First-principles data

r²SCAN predicts that the (010) surface plane of C2Hf2Nb (space group C2/c, No. 15) has a vacuum work function of 2.71 eV.
r2SCAN+rVV10 gives TlRe3Se4Cl2 (space group P-1) a magnetic moment per atom of 0.00 Bohr magnetons per atom.
r2SCAN+rVV10 predicts that zinc-blende GaSb (space group F-43m) has a theoretical density of 5.58 g/cm³, an energy relative to the most stable decomposition products of -204 meV atom⁻¹ and an atomisation energy per atom of 3.11 eV per atom. When GaSb (F-43m) is measured, the density is 5.62 g/cm³ (zincblende) and the cohesive energy is 138.4 kcal/mol (sphalerite, heat of atomization from formation and evaporation heats).
HSE06, as a correction to r2SCAN+rVV10 predicts that the (11-20) surface plane of 8H-CSi has an ionisation energy calculated with HSE06 of 6.51 eV and a hybrid-functional (HSE06) electron affinity at the most stable facet of 3.86 eV. Experiment gives CSi (6H, P63mc) an electron affinity of 3.45 eV. Experiment gives CSi (phase not stated) an ionisation energy of 6.5 eV (approximate value).
r²SCAN gives AlPtY (space group Pnma, No. 62) a ΔH_f of -1.25 eV per atom.
r²SCAN gives SrCdO2 (space group Pnma) a volume per atom of 15.1 Å³/atom.
r²SCAN predicts that SiTaW (space group Pnma, No. 62) has a ΔH_f of -0.39 eV per atom.
r²SCAN gives the (10-1) surface plane of IrO4Sn (space group P2_1/c, No. 14) a surface formation energy of 1.81 J/m2.
r2SCAN, against HSE06's band edges gives Mg_i in Ba2O5Y2 (space group C2/m, No. 12) a donor ionization energy ΔE_D from the conduction band edge of 0.05 eV.
r²SCAN gives the (001) surface plane of Ba2CuS3 (space group Pnma, No. 62) a vacuum work function of 3.28 eV.
r2SCAN+rVV10 predicts that GaAl3O6 (space group R-3) has an elongation of the Wulff polyhedron of 1, an ECS flatness of 1.161, a surface area fraction of the dominant form on the equilibrium crystal shape of 32 %, a weighted surface energy of the Wulff shape of 2.05 J/m2, a 5 nm particle formation energy of -2.911 eV per atom and an ECS sphericity of 0.94.
r²SCAN gives the (11-20) surface of Ti2NbMo2 (space group R-3m) a surface formation energy of 2.37 J/m2.
the study of adsorption in HSE06 (starting from r2SCAN's structures) predicts that the (010) surface plane of Ag2S3SeSiZn (space group Cm, No. 8) has an adsorption energy E_ads of CO calculated with the HSE06 hybrid functional of -0.26 eV.
r2SCAN+rVV10 gives N2ScZr (space group P4/mmm, No. 123) a bulk elastic modulus of 246 GPa.
r2SCAN+rVV10 predicts that O7Sc2Ti2 (space group C2/m, No. 12) has a modulus of rigidity of 51 GPa and a Young modulus of 137 GPa.
RPBE gives the (110) surface plane of Ag4Cu3 (space group I4/mmm, No. 139) a vacuum work function of 4.13 eV.
HSE06 gives O5SiSm2 (space group P2_1/c, No. 14) (remark: 4f levels left out) a calculated smallest valence-to-conduction band separation at the same k-point of 6.61 eV.
r²SCAN predicts that O_i in Cd2HgO3 (space group R-3m, No. 166) has an O binding energy (one added atom) of -1.09 eV, a volume change on inserting one O atom of 12.7 Å^3 and a ΔM_tot of the cell on adding one O atom of 0.00 μB.
r²SCAN gives the (10-11) surface plane of Li2Ni3Zn4 (space group P-3m1, No. 164) (no spin) a vacuum work function of 3.29 eV.
r²SCAN gives GeLa2Ni4P3 (space group P4mm, No. 99) a magnetic moment per atom of 0.00 Bohr magnetons per atom.
r²SCAN gives MnNi3ScZr (space group R3m, No. 160) a modulus of rigidity of 77 GPa and a Young modulus of 195 GPa.
r²SCAN predicts that beta-Ga2Se3 (space group Cc, No. 9) has an electronic part of the relative permittivity at the r²SCAN level of 7.09. As measured, Ga2Se3 (phase not stated) has an electronic permittivity of 8.9.
HSE06 predicts that In2Mg2S3Se2 (space group P-3m1, No. 164) has a calculated smallest valence-to-conduction band separation at the same k-point of 2.35 eV, a calculated SOC-corrected band gap of 2.31 eV, a theoretical density of 3.94 g/cm³ and an energy relative to the most stable decomposition products of 18 meV atom⁻¹.
r2SCAN+rVV10 gives S2Sc4Si (space group R-3m, No. 166) a magnetic moment per atom of 0.21 Bohr magnetons per atom.